First-principles data

We ran RPBE on r2SCAN geometries on one impact of a neutral 25 eV Ne atom on amorphous SiO2 surface with a free OH density of 1.4 nm⁻² (impacting along the normal, with in-plane distances of 0.34 Å from O (0.6 Å below the surface top) and 1.46 Å from Si (1.2 Å below the surface top), at 0 K) (remark: not checked against measurements; one trajectory, not a mean; a learned potential made the glass) and found that its lasting energy change (of the relaxed slab and whatever left it, at rest, over the untouched slab and the free projectile) is 1.76 eV.
When SiH2Cl2 on the bare ZrN(100) surface (molecularly adsorbed at 0.73 per nm²) is calculated with r2SCAN+rVV10 (remark: at best metastable, as a reacted form is lower in r2SCAN+rVV10), the deformation energy of the surface is 0.40 eV, the deformation energy of the adsorbate is 3.28 eV, the interaction energy of the deformed adsorbate and surface is -6.12 eV, the nonlocal dispersion term of the adsorption energy is -0.42 eV, the zero-point energy change on adsorption is 0.01 eV and the highest harmonic wavenumber of the adsorbate is 1952 cm-1.
When *CH3CH2CCHCCHCH → *CH3CHCCHCCHCH + *H on the Co/Si-terminated CoSi2(110) facet is calculated with harmonic transition-state theory on rev-vdW-DF2 (remark: this method missed its lab check on barriers), the log10 of the forward rate constant in s⁻¹ (200 °C) is 8.9, the log10 of the forward rate constant in s⁻¹ (300 °C) is 9.5, the log10 of the forward rate constant in s⁻¹ (400 °C) is 10.0 and the log10 of the backward rate constant in s⁻¹ (300 °C, per site at unit coverages) is 9.5.
We ran HSE06 on r2SCAN geometries on an O atom (bonded to 2 In and 2 Zn; 3.56 Å from the defect) at interstitial H (charge -1; as H on metal; nearest metals In at 1.8 Å, In at 2.1 Å, In at 2.4 Å, Zn at 3.0 Å and Zn at 3.1 Å) in amorphous In-Zn oxide (In:Zn = 2:1) (remark: such values missed their lab check; a learned potential made the glass; usually not the lowest form at this charge) and found that its quadrupole coupling C_Q of ¹⁷O is -2.42 MHz.